Calculated properties

formula & case & functional & remark & 0 K thermochemical limit for the reaction [eV] \\
\hline
gas-phase dissociative electron attachment e⁻ + Ru(NMe2)2 → Ru(NMe2)⁻ + NMe2 & - & PBE0-D3(BJ)//ωB97X-D3(BJ) & not checked against measurements & 2.20 \\
gas-phase dissociative electron attachment e⁻ + RuCpEt → RuCp + C2H5⁻ & - & PBE0-D3(BJ)//ωB97X-D3(BJ) & not checked against measurements & 3.43 \\
gas-phase ion-pair formation e⁻ + P(tBu) → P⁻ + tBu⁺ + e⁻ & - & ωB97M-V//ωB97X-D3(BJ) & not checked against measurements & 8.27 \\
gas-phase ion-pair formation e⁻ + SnMe2F → SnMe2⁺ + F⁻ + e⁻ & - & r2SCAN-D4//ωB97X-D3(BJ) & not checked against measurements & 8.49 \\
gas-phase dissociative electron attachment e⁻ + Y(SMe)3 → Y(SMe)2⁻ (rearranged) + SMe & - & r2SCAN-D4//ωB97X-D3(BJ) & not checked against measurements & 2.96 \\
gas-phase dissociative ionization e⁻ + RhCp(C2H4)(CO) → RhCp(C2H4)⁺ + CO + 2 e⁻ & - & PBE0-D3(BJ)//ωB97X-D3(BJ) & not checked against measurements & 8.81 \\
gas-phase dissociative ionization e⁻ + MoO2(Me-amd)2 → MoO(Me-amd)2 + O⁺ + 2 e⁻ & Me-amd: N,N'-dimethylacetamidinato & ωB97M-V//ωB97X-D3(BJ) & not checked against measurements & 18.58 \\
gas-phase dissociative electron attachment e⁻ + GaMe3(OH2) → GaMe3⁻ + H2O & - & PBE0-D3(BJ)//ωB97X-D3(BJ) & not checked against measurements & 0.48 \\
gas-phase dissociative electron attachment e⁻ + GaH(NMe3) → Ga(NMe3) + H⁻ & - & PBE0-D3(BJ)//ωB97X-D3(BJ) & not checked against measurements & 2.16 \\
gas-phase ion-pair formation e⁻ + nacnac → CH3NC(CH3)CHCCH3⁻ + NMe⁺ (rearranged) + e⁻ & parent molecule: the neutral radical of the N,N'-dimethyl-2,4-pentanediiminato ligand & B2GP-PLYP-D3(BJ)//ωB97X-D3(BJ) & not checked against measurements; spin-contaminated & 10.38 \\
fragmentation of a free Se(CF$_3$) molecule into CF$_3$⁺ + Se⁻ by inelastic electron scattering & - & ωB97M-V//ωB97X-D3(BJ) & not checked against measurements & 9.61 \\
the gas-phase ion-pair formation e⁻ + Zr(iPr)(OMe)3 → Zr(OMe)3⁺ + iPr⁻ + e⁻ & - & PBE0-D3(BJ)//ωB97X-D3(BJ) & not checked against measurements & 8.82 \\
the gas-phase dissociative ionization e⁻ + Ta(NtBu)(OH)3 → Ta(OH)3⁺ + NtBu + 2 e⁻ & - & PBE0-D3(BJ)//ωB97X-D3(BJ) & not checked against measurements & 12.05 \\
PCl$_2$⁻ + SH channel of dissociative attachment to PCl$_2$(SH) in the gas phase & - & ωB97M-V//ωB97X-D3(BJ) & not checked against measurements & 1.04 \\
the gas-phase ion-pair formation e⁻ + GeH3I → GeH2I⁺ + H⁻ + e⁻ & - & PBE0-D3(BJ)//ωB97X-D3(BJ) & not checked against measurements & 10.43 \\
the gas-phase dissociative electron attachment e⁻ + SiMe2(NHMe) → SiMe(NHMe) + CH3⁻ & - & PBE0-D3(BJ)//ωB97X-D3(BJ) & not checked against measurements & 2.21 \\
gas-phase dissociative ionization e⁻ + AlMe2(CF3) → AlMe2 + CF3⁺ + 2 e⁻ & - & B2GP-PLYP-D3(BJ)//ωB97X-D3(BJ) & not checked against measurements & 12.55 \\
gas-phase dissociative electron attachment e⁻ + Zr(OEt)2 → Zr(OEt) + OEt⁻ & - & B2GP-PLYP-D3(BJ)//ωB97X-D3(BJ) & not checked against measurements; a ground state's spin is unsure; spin-contaminated & 3.35 \\
electron-impact fragmentation of SeH(SH) gas into the positive ion SeH⁺ and the negative ion SH⁻ & - & ωB97M-V//ωB97X-D3(BJ) & not checked against measurements & 9.83 \\
gas-phase ion-pair formation e⁻ + GaH3(NHMe2) → GaH2(NHMe2)⁺ + H⁻ + e⁻ & - & CCSD(T)//ωB97X-D3(BJ) & not checked against measurements & 8.22 \\
the gas-phase dissociative ionization e⁻ + InMe2Cl → InMe2 + Cl⁺ + 2 e⁻ & - & r2SCAN-D4//ωB97X-D3(BJ) & not checked against measurements & 17.32 \\
the gas-phase dissociative electron attachment e⁻ + RuMeCl → RuCl⁻ + CH3 & - & B2GP-PLYP-D3(BJ)//ωB97X-D3(BJ) & not checked against measurements; a ground state's spin is unsure & 0.77 \\
gas-phase dissociative electron attachment e⁻ + NEtMe2 → NEtMe + CH3⁻ & parent molecule: ethyldimethylamine & B2GP-PLYP-D3(BJ)//ωB97X-D3(BJ) & not checked against measurements & 3.20 \\
the gas-phase dissociative ionization e⁻ + MgF(NH2) → Mg(NH2)⁺ + F + 2 e⁻ & - & CCSD(T)//ωB97X-D3(BJ) & not checked against measurements & 13.23 \\